Simulation summary

DFT (PBEsol) gives CaPtAu2 [P4/mmm, #123] a density of states within about 0.2 eV of the Fermi energy of 0.157 states/eV per atom, an avg. Fermi velocity v_F of 8.014 10⁵ m/s, a polycrystalline shear modulus in the Voigt-Reuss-Hill approximation of 46.03 GPa, a Young's modulus (Voigt–Reuss–Hill average) of 123.4 GPa, a C11 of 183.4 GPa and a C12 of 92.51 GPa.

r²SCAN+rVV10 gives SnGe3 [R-3m] a density of states within about 0.2 eV of the Fermi energy of 0.030 states/eV per atom.

DFT-LDA predicts that BaPtAl3 [I4mm, #107] has a density of states within about 0.2 eV of the Fermi energy of 0.546 states/eV per atom.

WC predicts that CuAg8 [I4/mmm, #139] (remark: doubtful) has a density of states within about 0.2 eV of the Fermi energy of 0.245 states/eV per atom.

DFT-LDA predicts that Th2NSbO [P3m1] has a density of states within about 0.2 eV of the Fermi energy of 0.145 states/eV per atom.

DFT (PBEsol) gives Ni2AuSn [Fm-3m, #225] a density of states within about 0.2 eV of the Fermi energy of 0.528 states/eV per atom, an avg. Fermi velocity v_F of 6.685 10⁵ m/s, a polycrystalline shear modulus in the Voigt-Reuss-Hill approximation of 29.90 GPa, a Young's modulus (Voigt–Reuss–Hill average) of 84.83 GPa, a C11 of 181.1 GPa and a C12 of 169.6 GPa.

LDA+SOC gives D019 Mn3Ge (+2.4% biaxial strain in the (0001) plane) a density of states within about 0.2 eV of the Fermi energy of 1.326 states/eV per atom, a maximum spin magnetic moment on a single atom of 2.823 μ_B and a magnitude of the largest atomic orbital magnetic moment of 0.011 μ_B. Experiment gives unstrained Mn3Ge (D0_19, P63/mmc) an ordered moment of 2.4 μB (for Mn, 77 K, composition Mn3.4Ge).

WC gives Hf2GaSb3 [P-4m2] a density of states within about 0.2 eV of the Fermi energy of 0.375 states/eV per atom.

DFT (PBEsol) gives Zr5Hg [P4/mmm, #123] (on the lattice of Zr5Zn) a density of states within about 0.2 eV of the Fermi energy of 1.111 states/eV per atom.

r2SCAN meta-GGA predicts that NbWV4 [F-43m, #216] (on the lattice of MnWV4) has a density of states within about 0.2 eV of the Fermi energy of 0.384 states/eV per atom.

rMS-RPBEl gives YHfN [P-6m2, #187] a density of states within about 0.2 eV of the Fermi energy of 0.405 states/eV per atom.

r2SCAN meta-GGA gives HfAl2Mn3 [P4/mmm, #123] (+3.6% shear strain between [100] and [001]) a density of states within about 0.2 eV of the Fermi energy of 0.624 states/eV per atom, a spin polarization near the Fermi level of -32.08 %, a maximum spin magnetic moment on a single atom of 3.455 μ_B, an elastic strain energy of 6.817 meV atom⁻¹ and a tangential stress of 3.936 GPa.

r²SCAN+rVV10 gives Nb2CrZn [P4/mmm, #123] a density of states within about 0.2 eV of the Fermi energy of 0.436 states/eV per atom.

DFT (PBEsol) gives BaSrZn [F-43m] a density of states within about 0.2 eV of the Fermi energy of 1.405 states/eV per atom, an avg. Fermi velocity v_F of 2.978 10⁵ m/s, a polycrystalline shear modulus in the Voigt-Reuss-Hill approximation of 6.16 GPa, a Young's modulus (Voigt–Reuss–Hill average) of 16.51 GPa, a C11 of 34.81 GPa and a C12 of 8.26 GPa.

DFT-LDA gives Mn2RhB2 [Cmmm, #65] (+4.5% shear strain between [010] and [001]) a density of states within about 0.2 eV of the Fermi energy of 0.938 states/eV per atom, a spin polarization near the Fermi level of 6.72 % and a maximum spin magnetic moment on a single atom of 2.141 μ_B.

HSE06 hybrid DFT gives BaBiSe3 [Imma, #74] a density of states within about 0.2 eV of the Fermi energy of 0.137 states/eV per atom.

HSE12s gives TiZr2V [F-43m] (on the lattice of TiNb2V) a density of states within about 0.2 eV of the Fermi energy of 1.346 states/eV per atom and an avg. Fermi velocity v_F of 3.519 10⁵ m/s.

r2SCAN meta-GGA predicts that GdAu2Si2 [I4/mmm, #139] has a density of states within about 0.2 eV of the Fermi energy of 0.243 states/eV per atom, a spin polarization near the Fermi level of -4.99 % and a maximum spin magnetic moment on a single atom of 7.067 μ_B.

r2SCAN meta-GGA gives Rh5Cu [P4/mmm] a density of states within about 0.2 eV of the Fermi energy of 1.313 states/eV per atom, a direction-averaged Drude plasma frequency of 7.018 eV, a Drude ħω_p (ab-plane component) of 7.332 eV, a c-axis unscreened plasma energy of 6.342 eV, a ρ_0λ averaged over transport directions of 4.863 10⁻¹⁶ Ω m² and a basal-plane resistivity scaling figure of merit (ρ_0λ) of 4.428 10⁻¹⁶ Ω m².

OFR2 gives Ti3Rh [Pm-3n, #223] a density of states within about 0.2 eV of the Fermi energy of 1.441 states/eV per atom.

BEEF-vdW gives ScNb2B4 [Immm, #71] a density of states within about 0.2 eV of the Fermi energy of 0.232 states/eV per atom.

vdW-DF-cx predicts that Mg2RhAl3 [R-3m] has a density of states within about 0.2 eV of the Fermi energy of 0.331 states/eV per atom.

HLE17 predicts that B19 CdAu [Pmma] has a density of states within about 0.2 eV of the Fermi energy of 0.278 states/eV per atom and an avg. Fermi velocity v_F of 13.59 10⁵ m/s.

r²SCAN+rVV10 predicts that SnMoS4 [Cm, #8] (+1.5% biaxial strain in the (100) plane) has a density of states within about 0.2 eV of the Fermi energy of 0.270 states/eV per atom, an elastic strain energy of 4.130 meV atom⁻¹ and an average in-plane normal stress (+ tensile, − compressive) of 2.222 GPa.